DFT results

| Crystal | Symmetry | Method | Average net Bader charge per Ra atom [e] | Average net Bader charge per Si atom [e] | Average net Bader charge per Se atom [e] | Average net Bader charge per S atom [e] |
|---|---|---|---|---|---|---|
| Ra2SiSe2S2 | P21/m | r2SCAN+rVV10 | 1.53 | 2.47 | -1.33 | -1.43 |